Simulation summary

At the SevenNet-0 (machine-learned potential) level, CuIr [I4₁/amd, no. 141] shows an elastic constant C44 of 85.77 GPa, a Poisson's ratio (Hill average) of 0.401, a longitudinal speed of sound in a polycrystal of 4.457 km/s, a transverse speed of sound in a polycrystal of 1.812 km/s and an elastic Debye temperature of 258.0 K.
According to HLE16, CaS₃Zn₂ [C2/m, no. 12] has a hole mass (harmonic mean over directions) of 0.785 m_e.
At the PBEsol+DMFT level, AgCuO₃ [C2, no. 5] shows a theoretical band gap of 0.38 eV.
At the HSE06+D3(BJ) level, C₁₂H₁₂Br₄CuN₂ [P-1, no. 2] (+1.6% (100) biaxial strain, out-of-plane dimension fixed) (remark: doubtful: a missing or small moment may come from starting with too little spin, or none) shows a density of states within about 0.4 eV of the Fermi level of 0.074 states/eV per atom.
At the DFT-LDA level, V2MoNi [P4/mmm] (at 6 GPa) shows a theoretical band gap of 0.00 eV.
According to MACE-MPA-0 (machine-learned potential), Zr6PtAl2 [P-62m] has a shear modulus (Hill average) of 42.98 GPa, a Young's modulus (Hill average) of 114.6 GPa, an elastic constant C11 of 171.7 GPa, an elastic constant C12 of 80.22 GPa, an elastic constant C13 of 97.90 GPa and an elastic constant C33 of 137.2 GPa.
At the DFT (PBEsol) level, Cs₂MgSe₄Sn [I-42m, no. 121] shows a hole mass (harmonic mean over directions) of 0.585 m_e, a shear modulus (Hill average) of 10.91 GPa, a Young's modulus (Hill average) of 27.84 GPa, an elastic constant C11 of 36.74 GPa and an elastic constant C12 of 9.54 GPa.
At the DFT (PBEsol) level, A-type yttrium sesquioxide (-2.4% strain applied along the [1-100] axis) shows a mean electron effective mass of 0.78 m_e.
At the r2SCAN+D3(BJ)-ATM level, CCl3F3Si [C2/m] shows a mean electron effective mass of 2.12 m_e.
According to r2SCAN meta-GGA, ordered Sn₀.₅Ge₂.₅Pb [Pmm2, no. 25] has a density of states within about 0.2 eV of the Fermi level of 0.118 states/eV per atom.
According to SevenNet-l3i5 (machine-learned potential), Au₂In [P6₃/mmc, no. 194] has a volume of 19.7 Å³/atom.
According to DFT (PBEsol), Mn₃RuTi₄ [Pmmm, no. 47] has a density of states within about 0.2 eV of the Fermi level of 0.917 states/eV per atom, a spin polarisation near the Fermi level of -38.81 % and a largest spin moment on one atom of 0.786 μB.
At the DFT (PBEsol) level, Li₉NSe₃ [Pm-3m, no. 221] shows a bulk modulus of 44 GPa.
At the DFT-LDA level, LaMg₂O₆Ta [R3, no. 146] shows a theoretical band gap of 4.17 eV.
According to HSE06 hybrid DFT, Al₇Nb₂Ni₂Ta [Cm, no. 8] (+3% strain applied along the [010] axis) has a density of states within about 0.4 eV of the Fermi level of 0.380 states/eV per atom.
At the r2SCAN+D3(BJ) level, ScSe3 [Cmcm] (-2.4% uniaxial strain along [010]) shows a lattice constant a of 3.791 Å, a lattice constant b of 22.83 Å, a lattice constant c of 3.792 Å, a density of 5.704 g/cm³, a mean distance to the nearest neighbour of 2.737 Å and a shortest distance from Sc to its first shell of neighbours of 2.792 Å.